DFT results

According to r2SCAN with HSE06 band edges, the point defect In<sub>Cd</sub> in Cu<sub>2</sub>CdSiSe<sub>3</sub>S [Cm, no. 8] has a zero phonon line (hole capture at charge 0) of 1.46 eV, a relaxation energy (hole capture at charge 0) of 0.41 eV, a mean phonon energy (hole capture at charge 0) of 25 meV, a lower bound on the Huang Rhys factor (hole capture at charge 0) of 16.8, a classical barrier to nonradiative capture (hole capture at charge 0) of 0.66 eV and an emission peak if radiative (hole capture at charge 0) of 1.04 eV.

According to hybrid DFT (HSE06), NbOF3 [Cmcm] has a calculated layer band gap of 4.16 eV.